Calculated properties

DFT-r2SCAN predicts that HfSiC$_{2}$ in R3m (-2.4% biaxial strain in the (0001) plane) has a strain perpendicular to the (0001) plane of 1.208 %.

DFT-PBEsol gives wurtzite zinc oxide (+0.8% biaxial strain in the (0001) plane) a strain perpendicular to the (0001) plane of -0.818 %.

DFT-PBEsol predicts that 2H-SiC in P63mc (+3% biaxial strain in the (0001) plane) has a strain perpendicular to the (0001) plane of -0.565 %.

DFT-PBEsol gives ordered Ga$_{0.5}$Al$_{0.5}$N in P3m1 (+3% biaxial strain in the (0001) plane) a strain perpendicular to the (0001) plane of -1.573 %.

PBE+D3(BJ) predicts that 2H-SnS2 in P-3m1 (-2% biaxial strain in the (0001) plane) has a strain perpendicular to the (0001) plane of 1.639 %.